Calculated properties

Q: What does r²SCAN give for Ni hopping between interstitial positions in cubic magnesium oxide MgO (space group Fm-3m) (path: the lowest for long-range travel, charge +2) (remark: a rival form or path lies close; the supercell may bias an open shell's anisotropy; it may have changed its form; not checked against measurements)?
A: The E_m at +2% biaxial (001) in-plane strain, most favourable orientation is 0.101 eV.